Computed values

Within r2SCAN + Landauer transport, the Σ59 (7-13)[11-2] symmetric tilt grain boundary in CsCl-type IrAl (remark: this method missed its lab check on pure metals' clean boundaries; may not be converged) is found to have a RA product of 7.59 fΩ m², a 1 − T̄ (T̄ = mean electron transmission probability) of 70.4 % and a Landauer conductance per unit area of 0.09273 ×10¹⁵ S/m².
the (30-34) symmetric tilt grain boundary about the [1-210] axis in hcp Re was studied in LAK + Landauer transport (remark: the same calculation in r2SCAN missed its lab check; may depend on the cell's size), where its RA product equals 1.30 fΩ m², its 1 − T̄ (T̄ = mean electron transmission probability) equals 60.3 % and its Landauer conductance per unit area equals 0.4650 ×10¹⁵ S/m².
the Ir-Ir contact between fcc (001) faces with interfacial Cl at 6.8 at/nm² (bottom-to-top order, close-packed directions parallel) was studied in PBEsol + spin-orbit coupling + Landauer transport (remark: the same calculation in r2SCAN missed its lab check on sharp joins of pure metals; an idealized interface; a lower structure may exist), where its RA product equals 1.27 fΩ m², its 1 − T̄ (T̄ = mean electron transmission probability) equals 71.0 % and its Landauer conductance per unit area equals 0.5612 ×10¹⁵ S/m².
Within PBEsol + Landauer transport, the Σ49 (853)[-111] symmetric tilt grain boundary in bcc Mo (remark: the same calculation in r2SCAN missed its lab check) is found to have a RA product of 0.804 fΩ m², a 1 − T̄ (T̄ = mean electron transmission probability) of 49.8 % and a Landauer conductance per unit area of 0.6197 ×10¹⁵ S/m².
the asymmetric 33.6° grain boundary (-2 -13 5)/(-3 -3 2) (Σ33) in bcc Ta was studied in PBEsol + Landauer transport (remark: the same calculation in r2SCAN missed its lab check; a lower structure may exist; a form of nearly equal energy has another resistance), where its RA product equals 1.31 fΩ m², its R̄ (incident from (-2 -13 5) grain) equals 70.2 %, its R̄ (incident from (-3 -3 2) grain) equals 69.8 % and its Landauer conductance per unit area equals 0.5336 ×10¹⁵ S/m².
Within LAK + Landauer transport, the Σ11 (77-1)/(-5-57)[1-10] asymmetric tilt grain boundary in fcc Al (remark: the same calculation in r2SCAN missed its lab check) is found to have a RA product of 0.425 fΩ m², a R̄ (incident from (77-1) grain) of 35.7 %, a R̄ (incident from (-5-57) grain) of 37.5 % and a Landauer conductance per unit area of 0.8606 ×10¹⁵ S/m².
the asymmetric 60° grain boundary (1 2 0)/(-1 5 0) in C54 TiSi2 (with a the shortest axis and c the longest) was studied in r2SCAN + Landauer transport (remark: this method missed its lab check on pure metals' clean boundaries), where its RA product equals 1.95 fΩ m², its R̄ (incident from (1 2 0) grain) equals 55.5 %, its R̄ (incident from (-1 5 0) grain) equals 53.9 % and its Landauer conductance per unit area equals 0.2809 ×10¹⁵ S/m².
the hcp Ru(0001) / 3 atomic planes of O-terminated rutile RuO2(100) / hcp Ru(0001) junction (bottom layer first, 12, 5 and 12 surface cells matched in that order, strain at most 3%, close-packed rows parallel) was studied in r2SCAN + Landauer transport (remark: this method missed its lab check on sharp joins of pure metals; an idealized interface; a layer is distorted or partly rebuilt; may not be converged; a lower structure may exist), where its RA product equals 1.06 fΩ m², its 1 − T̄ (T̄ = mean electron transmission probability) equals 64.5 % and its Landauer conductance per unit area equals 0.6086 ×10¹⁵ S/m².
the asymmetric 27.8° grain boundary (2 -8 7)/(-10 4 1) (Σ13) in bcc W was studied in LAK + Landauer transport (remark: the same calculation in r2SCAN missed its lab check), where its RA product equals 1.73 fΩ m², its R̄ (incident from (2 -8 7) grain) equals 54.6 %, its R̄ (incident from (-10 4 1) grain) equals 57.0 % and its Landauer conductance per unit area equals 0.3230 ×10¹⁵ S/m².
Within r2SCAN + Landauer transport, the bcc Mo(110) / D022 Al3V(112) junction (stacking from bottom to top, 11:3 coincidence cell, strain ≤ 0.7%, close-packed rows rotated by 18° from one crystal to the next) (remark: this method missed its lab check on sharp joins of pure metals; an idealized interface; sensitive to the cell, as the crystal has few channels) is found to have a RA product of 12.4 fΩ m², a mean reflection coefficient for electrons arriving from the bottom Mo layer of 95.4 %, a ⟨R⟩ from the top Al3V side of 35.4 % and a Landauer conductance per unit area of 0.05285 ×10¹⁵ S/m².
the L1_2 Al3Sc(111)/C/L1_2 Al3Sc(111) junction with 8.1 C atoms/nm² (written bottom/top, close-packed rows ∥, the two leads aligned with each other) was studied in LAK + Landauer transport (remark: the same calculation in r2SCAN missed its lab check on sharp joins of pure metals; an idealized interface; a lower structure may exist), where its RA product equals 1.91 fΩ m², its 1 − T̄ (T̄ = mean electron transmission probability) equals 50.9 % and its Landauer conductance per unit area equals 0.2670 ×10¹⁵ S/m².
Within r2SCAN + Landauer transport, the fcc Cu(111) / one sheet of graphene / fcc Cu(111) junction (listed from the bottom up, strained by up to 1.3%, close-packed rows parallel, the two leads aligned, taking the sheet's zigzag rows) (remark: this method missed its lab check on sharp joins of pure metals; an idealized interface) is found to have a RA product of 21.9 fΩ m², a 1 − T̄ (T̄ = mean electron transmission probability) of 96.1 % and a Landauer conductance per unit area of 0.04379 ×10¹⁵ S/m².
Within LAK + Landauer transport, the MnP-type NiSi(010) / 3.5 F atoms per nm² / MnP-type NiSi(010) junction (listed from the bottom up, close-packed rows parallel) (remark: the same calculation in r2SCAN missed its lab check on sharp joins of pure metals; an idealized interface) is found to have a RA product of 1.59 fΩ m², a 1 − T̄ (T̄ = mean electron transmission probability) of 46.8 % and a Landauer conductance per unit area of 0.2946 ×10¹⁵ S/m².
Within PBEsol + Landauer transport, the Ti-terminated rock-salt TiN(111) / L12 Al3Sc(111) junction (stacking listed from the bottom, 4:1 coincidence supercell, up to 1.8% strain, close-packed rows aligned) (remark: the same calculation in r2SCAN missed its lab check on sharp joins of pure metals; an idealized interface) is found to have a RA product of 3.88 fΩ m², an average reflection probability for electrons incident from the lower TiN of 85.3 %, a ⟨R⟩ from the top Al3Sc side of 65.1 % and a Landauer conductance per unit area of 0.1939 ×10¹⁵ S/m².
Within r2SCAN + Landauer transport, the (21-34) twin grain boundary in hcp osmium (remark: this method missed its lab check; may not be converged) is found to have a RA product of 0.896 fΩ m², a 1 − T̄ (T̄ = mean electron transmission probability) of 56.1 % and a Landauer conductance per unit area of 0.6255 ×10¹⁵ S/m².
the bcc W(110)/N-terminated NaCl-type TiN(111) (11 atomic layers)/bcc W(110) stack (bottom layer first, 10, 9 and 10 surface cells matched in that order, strain at most 1.3%, close-packed rows parallel) was studied in LAK + Landauer transport (remark: the same calculation in r2SCAN missed its lab check on sharp joins of pure metals; an idealized interface), where its RA product equals 2.30 fΩ m², its 1 − T̄ (T̄ = mean electron transmission probability) equals 62.1 % and its Landauer conductance per unit area equals 0.2693 ×10¹⁵ S/m².
Within r2SCAN + Landauer transport, the (11-28) symmetric tilt grain boundary about the [1-100] axis in hcp Ru (remark: this method missed its lab check; may not be converged) is found to have a RA product of 0.740 fΩ m², a 1 − T̄ (T̄ = mean electron transmission probability) of 56.4 % and a Landauer conductance per unit area of 0.7621 ×10¹⁵ S/m².
Within LAK + Landauer transport, the Al-rich planar antiphase boundary with habit plane (1 1 1) and shift vector 1/2[1 -1 1] in NiAl with the CsCl structure (remark: the same calculation in r2SCAN missed its lab check on pure metals' clean boundaries) is found to have a RA product of 0.288 fΩ m², a 1 − T̄ (T̄ = mean electron transmission probability) of 23.7 % and a Landauer conductance per unit area of 0.8226 ×10¹⁵ S/m².
the Σ5 (430)/(100)[001] asymmetric tilt grain boundary in CsCl-type RuAl was studied in LAK + Landauer transport (remark: the same calculation in r2SCAN missed its lab check on pure metals' clean boundaries), where its RA product equals 2.16 fΩ m², its R̄ (incident from (430) grain) equals 74.8 %, its R̄ (incident from (100) grain) equals 72.9 % and its Landauer conductance per unit area equals 0.3411 ×10¹⁵ S/m².
Within r2SCAN + Landauer transport, the Cu-Cu contact between fcc (111) faces with interfacial Cl at 7.5 at/nm² (written bottom/top, close-packed rows ∥, the two leads aligned with each other) (remark: this method missed its lab check on sharp joins of pure metals; an idealized interface) is found to have a RA product of 3.69 fΩ m², a 1 − T̄ (T̄ = mean electron transmission probability) of 80.5 % and a Landauer conductance per unit area of 0.2180 ×10¹⁵ S/m².
the fcc Al(111) / one sheet of graphene / fcc Al(111) junction (listed from the bottom up, matched at 3:4:3 surface cells, strained by up to 0.2%, each crystal's close-packed rows turned from the last one's by 30° then 30°, the two leads twinned, taking the sheet's zigzag rows) was studied in r2SCAN + Landauer transport (remark: this method missed its lab check on sharp joins of pure metals; an idealized interface), where its RA product equals 53.0 fΩ m², its 1 − T̄ (T̄ = mean electron transmission probability) equals 98.7 % and its Landauer conductance per unit area equals 0.01860 ×10¹⁵ S/m².
Within PBEsol + spin-orbit coupling + Landauer transport, the fcc-Ir(111)/melt-quenched-TiN/fcc-Ir(111) stack with a barrier of about 10 Å (minimum energy among 3 small samples, stack listed from the bottom, parallel close-packed rows, electrodes aligned with each other) (remark: the same calculation in r2SCAN missed its lab check on sharp joins of pure metals; a learned potential made the glass; the film is partly ordered) is found to have a RA product of 4.52 fΩ m², a 1 − T̄ (T̄ = mean electron transmission probability) of 89.1 % and a Landauer conductance per unit area of 0.1970 ×10¹⁵ S/m².
Within PBEsol + Landauer transport, the CsCl-type NiAl(110) / L12 Al3Sc(111) junction (stacking from bottom to top, 10:4 coincidence cell, strain ≤ 0.6%, close-packed rows rotated by 6° from one crystal to the next) (remark: the same calculation in r2SCAN missed its lab check on sharp joins of pure metals; an idealized interface) is found to have a RA product of 1.84 fΩ m², an average reflection probability for electrons incident from the lower NiAl of 70.1 %, a ⟨R⟩ from the top Al3Sc side of 43.3 % and a Landauer conductance per unit area of 0.3090 ×10¹⁵ S/m².
Within PBEsol + Landauer transport, the Σ35 (513)[11-2] symmetric tilt grain boundary in fcc Rh (remark: the same calculation in r2SCAN missed its lab check) is found to have a RA product of 0.382 fΩ m², a 1 − T̄ (T̄ = mean electron transmission probability) of 47.0 % and a Landauer conductance per unit area of 1.232 ×10¹⁵ S/m².
the 43° asymmetrical (-5 -3 4)//(0 -1 3) grain boundary of CuAl2 (θ phase) was studied in r2SCAN + Landauer transport (remark: this method missed its lab check on pure metals' clean boundaries), where its RA product equals 0.851 fΩ m², its R̄ (incident from (-5 -3 4) grain) equals 43.4 %, its R̄ (incident from (0 -1 3) grain) equals 49.2 % and its Landauer conductance per unit area equals 0.5445 ×10¹⁵ S/m².
the C49 ZrSi2(001) / 7 atomic planes of N-terminated rock-salt TiN(111) / C49 ZrSi2(001) junction (bottom/middle/top, surface cell ratio 4:15:4, ε_max = 3.8%, in-plane rotation of close-packed rows between adjacent crystals 5° (lower interface), 5° (upper interface)) was studied in r2SCAN + Landauer transport (remark: this method missed its lab check on sharp joins of pure metals; an idealized interface; may not be converged; a lower structure may exist), where its RA product equals 8.38 fΩ m², its 1 − T̄ (T̄ = mean electron transmission probability) equals 76.1 % and its Landauer conductance per unit area equals 0.09073 ×10¹⁵ S/m².
a ~7 Å melt-quenched TiO barrier between hcp Ru(0001) contacts (lowest-energy structure of 3 small-cell samples, stack written from bottom to top, close-packed directions parallel) was studied in PBEsol + Landauer transport (remark: the same calculation in r2SCAN missed its lab check on sharp joins of pure metals; a learned potential made the glass), where its RA product equals 7.47 fΩ m², its 1 − T̄ (T̄ = mean electron transmission probability) equals 92.6 % and its Landauer conductance per unit area equals 0.1240 ×10¹⁵ S/m².
the rock-salt TiN(001) / fcc Cu(111) junction (listed from the bottom up, matched at 3:5 surface cells, strained by up to 1.7%, each crystal's close-packed rows turned from the last one's by 14°) was studied in r2SCAN + Landauer transport (remark: this method missed its lab check on sharp joins of pure metals; an idealized interface), where its RA product equals 1.51 fΩ m², its 1 − T̄ (T̄ = mean electron transmission probability) equals 62.9 % and its Landauer conductance per unit area equals 0.4159 ×10¹⁵ S/m².
the asymmetric 75° grain boundary (1 -4 2)/(-1 0 6) in L10 TiAl was studied in PBEsol + Landauer transport (remark: the same calculation in r2SCAN missed its lab check on pure metals' clean boundaries; a form of nearly equal energy has another resistance; without spin, though a magnetic state lies lower), where its RA product equals 2.23 fΩ m², its R̄ (incident from (1 -4 2) grain) equals 67.2 %, its R̄ (incident from (-1 0 6) grain) equals 61.9 % and its Landauer conductance per unit area equals 0.2894 ×10¹⁵ S/m².
the fcc Ir(111) / Rh2Si-terminated MnP-type RhSi(101) junction (listed from the bottom up, matched at 12:3 surface cells, strained by up to 1.8%, close-packed rows parallel) was studied in PBEsol + Landauer transport (remark: the same calculation in r2SCAN missed its lab check on sharp joins of pure metals; an idealized interface; may not be converged; sensitive to the cell, as the crystal has few channels), where its RA product equals 5.71 fΩ m², its mean reflection coefficient for electrons arriving from the bottom Ir layer equals 93.8 %, its ⟨R⟩ from the top RhSi side equals 40.6 % and its Landauer conductance per unit area equals 0.1177 ×10¹⁵ S/m².
Within PBEsol + spin-orbit coupling + Landauer transport, the Mo2N (fcc metal with ordered N in half of its octahedral holes)(001) / bcc W(110) junction (stacking from bottom to top, 3:8 coincidence cell, strain ≤ 2.7%, close-packed rows rotated by 8° from one crystal to the next) (remark: the same calculation in r2SCAN missed its lab check on sharp joins of pure metals; an idealized interface; may not be converged) is found to have a RA product of 2.47 fΩ m², an average reflection probability for electrons incident from the lower Mo2N of 66.8 %, a mean electron reflectivity seen from the upper W of 65.7 % and a Landauer conductance per unit area of 0.2679 ×10¹⁵ S/m².
the fcc Ag Σ17[1-10](334) symmetric tilt GB was studied in LAK + Landauer transport (remark: the same calculation in r2SCAN missed its lab check; a lower structure may exist; may depend on the cell's size; the boundary changed form in its last relaxation), where its RA product equals 0.0983 fΩ m², its 1 − T̄ (T̄ = mean electron transmission probability) equals 7.85 % and its Landauer conductance per unit area equals 0.7992 ×10¹⁵ S/m².